First-principles data

We ran r²SCAN on monoclinic ZnCu2SiTe2Se2 [C2] and found that its magnetic moment is 0.00 μ_B/atom.

When Sr2P [R-3m] is calculated with r²SCAN (remark: the magnetic order is undecided), the magnetic moment is 0.26 μ_B/atom.

When tetragonal PbSc [I4_1/amd] is calculated with r²SCAN, the magnetic moment is 0.00 μ_B/atom.

When CaCu [P21/m] is calculated with r²SCAN, the magnetic moment is 0.00 μ_B/atom.

When trigonal PtTi [P-3m1] is calculated with r²SCAN, the magnetic moment is 0.00 μ_B/atom.

We ran r²SCAN on CaCoSiN [P4/nmm] and found that its magnetic moment is 0.00 μ_B/atom.

When rhombohedral Sb2S3 [R-3m] is calculated with HSE06+D3, the magnetic moment is 0.00 μ_B/atom.

When cubic Ru3Ge7 [Im-3m] is calculated with PBEsol, the magnetic moment is 0.00 μ_B/atom.

We ran r²SCAN on cubic Al3Co3Si4 [Im-3m] and found that its magnetic moment is 0.00 μ_B/atom.

We ran r2SCAN+rVV10 on Ge3TeSe2 [P3m1] and found that its magnetic moment is 0.00 μ_B/atom.

We ran r²SCAN on tetragonal CrNa4O5 [I4] and found that its magnetic moment is 0.00 μ_B/atom.

When tetragonal AlInAu [P4/nmm] is calculated with r²SCAN, the magnetic moment is 0.00 μ_B/atom.

When Sr2MnS3 [Pnma] is calculated with r2SCAN+rVV10, the magnetic moment is 0.00 μ_B/atom.

When tetragonal MnCs3F7 [P4/mbm] is calculated with HSEsol (remark: the magnetic order is undecided), the magnetic moment is 0.27 μ_B/atom.

We ran r²SCAN on rhombohedral Pb3As2 [R-3m] and found that its magnetic moment is 0.00 μ_B/atom.

When tetragonal WSc2O6 [P4_2/mnm] is calculated with HSE06, the magnetic moment is 0.00 μ_B/atom.

When triclinic NbSb3O7 [P-1] is calculated with r2SCAN+rVV10, the magnetic moment is 0.00 μ_B/atom.

We ran r2SCAN+U on orthorhombic MgCa3Si2O8 [Pmc2_1] and found that its magnetic moment is 0.00 μ_B/atom.

When orthorhombic Ta3AuO8 [Ibam] is calculated with r²SCAN, the magnetic moment is 0.00 μ_B/atom.

We ran r2SCAN+rVV10 on Fe2P-type Pd2Ge and found that its magnetic moment is 0.00 μ_B/atom.

We ran r2SCAN+D4 on YbS2 [Fddd] (remark: the magnetic order is undecided) and found that its magnetic moment is 0.16 μ_B/atom.

When CaF2-type NiSi2 is calculated with PBEsol, the magnetic moment is 0.00 μ_B/atom.

We ran r²SCAN on orthorhombic Co2MnLu2 [Immm] and found that its magnetic moment is 0.00 μ_B/atom.

When Ni3GaTe2 [P63/mmc] is calculated with r2SCAN+rVV10, the magnetic moment is 0.00 μ_B/atom.